Within GGA-PBE, a neutral Al vacancy in Ga2AlN3 [P63mc] (48-atom cell) is found to have a mean radial shift ⟨Δr⟩ of the defect's first neighbours (negative if inward) of 0.246 Å and a maximum host-atom displacement of 0.284 Å.
A neutral P vacancy (site 6 of 6) in In2GaP3 [P3m1] (36-atom cell, from the pure elements) was studied in MACE-MPA-0 (machine-learned potential), where its ΔEf equals 2.64 eV.
Within GGA-PBEsol, neutral interstitial oxygen in Hf2Zr3MoN6 [Pm, no. 6] (24 atoms per supercell) is found to have a maximum host-atom displacement of 0.249 Å.
Within r²SCAN+rVV10, tellurium on the iodine site (site 3 of 6) in 6H-PbI2 (sublattice concentration 1/24) is found to have a net spin magnetic moment per cell of 1 μ_B and a largest on-site spin moment of 0.326 μ_B.
Within GGA-PBE, Na5SrCaP3 (100) [I-4m2, no. 119] (t_film = 9.9 Å) is found to have an E_vac − E_CBM of 2.30 eV.
Ba2ScTaS6 [R-3] was studied in HSE, where its calculated Eg (direct) equals 1.484 eV.
ordered Zr0.5Ti0.5N (110) [P4/mmm, no. 123] (t_film = 6.6 Å) was studied in GGA-PBE (remark: doubtful: it includes the strain energy of another functional's geometry), where its E_surf equals 1.18 J/m².
NaCl-type SrS (001) (t_film = 14.9 Å) was studied in r²SCAN, where its ionisation energy equals 4.75 eV.
SrCuNiAs2 [I-4m2, no. 119] was studied in MACE-MPA-0 (machine-learned potential), where its formation energy from the elements equals -0.58 eV/atom.
Within DFT-LDA, neutral interstitial boron in ZrN [P63/mmc, no. 194] (36 atoms per supercell) is found to have a N(E) within ~0.4 eV of EF of 0.271 states/eV per atom.
Silicon on the aluminum site in Mg2AlNbO6 [R3, no. 146] (sublattice concentration 1/4) was studied in DFT-LDA, where its ΔE_sub equals 2.24 eV.
Within DFT-LDA, ordered InSe0.5S0.5 [P-3m1, no. 164] is found to have a harmonic average of the effective mass of holes over crystal directions of 0.124 m_0.
Within PBE+D3(BJ), an isolated sheet of BiSbSTe2 [R3m, no. 160] (layer count 2) (remark: doubtful) is found to have an E_vac − E_CBM of 4.36 eV.
A neutral indium vacancy defect (site 4 of 4) in In4AsPO10 [P1, no. 1] (32 atoms per supercell) was studied in r²SCAN+D4, where its net spin magnetic moment per cell equals 1 μ_B and its largest on-site spin moment equals 0.092 μ_B.
An isolated sheet of TaMoS4 [Pmmn, no. 59] (thickness 1 layer) was studied in PBE+D3(BJ), where its work function Φ equals 5.89 eV.
half-Heusler NiMnSb (110) (t_film = 4.2 Å) was studied in GGA-PBE, where its work function Φ equals 4.35 eV.